With DD-PBE0 on HSE06 geometries, we obtain for the nitrogen interstitial in 4H-SiC (P63mc) (4H polytype, charge +2, spin 1/2, about Cs symmetry, nucleus: C with 1 N at 1.27 Å and 2 Si at 1.90 Å, 1.27 Å from the atom with the most spin) an isotropic ¹³C hyperfine coupling a of -23.3 MHz, an axial ¹³C hyperfine coupling b (A∥ = a + 2b) of 20.7 MHz and a net spin on the atom (in its Voronoi cell) of 0.158 electrons.